Calculated properties

crystal; symmetry; system; method; result
rhombohedral Ag3S8TiY3; R-3m, No. 166; -; HSE06; "optical dielectric constant 6.61; n 2.57; double refraction 0.149; electronic zero-frequency reflectivity R(0) 0.193; high-frequency polarizability α∞ 51.7 Å³ per formula unit"
orthorhombic Ca2O4Zr; Pbam, No. 55; p-type carriers; r2SCAN+SOC; "900 K Seebeck coefficient when doped to 1e+18 carriers per cubic centimeter 832 μV K⁻¹; 900 K Seebeck coefficient when doped to 1e+19 carriers per cubic centimeter 634 μV K⁻¹; 900 K Seebeck coefficient when doped to 1e+20 carriers per cubic centimeter 436 μV K⁻¹; 900 K Seebeck coefficient when doped to 1e+21 carriers per cubic centimeter 239 μV K⁻¹"